First-principles data

With r2SCAN+U, we obtain for a (100)-oriented surface of monoclinic Cu$_2$Ti$_3$Ta$_2$O$_{13}$ (C2/c, no. 15) a surface energy of 1.15 J/m².
With r²SCAN, we obtain for the (11-20) surface of BaSrTi2O6 (R3m) (remark: may be polar) a surface energy of 3.60 J/m².
Calculations on a (111)-oriented surface of orthorhombic K$_2$PdHg$_2$ (Cmce, no. 64) with r2SCAN+rVV10 yield a surface energy of 0.44 J/m².
Calculations on a (001)-oriented surface of monoclinic RbNaGe$_2$O$_5$ (P2$_1$, no. 4) (alt. termination) with r²SCAN yield a surface energy of 0.36 J/m².
With r²SCAN, we obtain for a (111)-oriented surface of orthorhombic RhPO$_4$ (Cmcm, no. 63) a surface energy of 1.34 J/m².
With r2SCAN+rVV10, we obtain for a (100)-oriented surface of orthorhombic NbSeS (Pnma, no. 62) a surface energy of 0.18 J/m².
With r²SCAN, we obtain for the (001) surface of barium europium scandium oxide Ba₁₅EuSc₁₆O₄₀ (Pm) a surface energy of 1.00 J/m².
With r²SCAN, we obtain for the (114) surface of barium thorium tantalum oxide Ba₂ThTaO₆ (I4/m) a surface energy of 0.87 J/m².
Calculations on a (101)-oriented surface of orthorhombic Ag$_3$PS$_4$ (Pmn2$_1$, no. 31) with r²SCAN yield a surface energy of 0.29 J/m².
Calculations on a (001)-oriented surface of tetragonal CaYSbTe (P4/mmm, no. 123) with r2SCAN+rVV10 yield a surface energy of 0.57 J/m².
With RPBE, we obtain for a (021)-oriented surface of orthorhombic Ag$_3$Sn a surface energy of 0.43 J/m².
Calculations on a (0001)-oriented surface of rhombohedral LiSrLa$_3$ZnSb$_2$O$_{12}$ (R3, no. 146) with r²SCAN (remark: may be polar) yield a surface energy of 1.09 J/m².
Calculations on a (511)-oriented surface of orthorhombic MnFe$_2$Al$_2$ (Cmmm, no. 65) with r²SCAN yield a surface energy of 1.68 J/m².
Calculations on a (100)-oriented surface of cubic Mg$_3$ZnTe$_4$ (P$\bar{4}$3m, no. 215) with r²SCAN yield a surface energy of 0.53 J/m².
Calculations on a (110)-oriented surface of orthorhombic AcBiO$_2$Te (Cmcm, no. 63) with r2SCAN+rVV10 yield a surface energy of 0.74 J/m².
Calculations on a (0001)-oriented surface of rhombohedral Ti$_5$Nb$_4$Pt$_6$B$_{18}$ (R$\bar{3}$m, no. 166) with r²SCAN yield a surface energy of 1.55 J/m².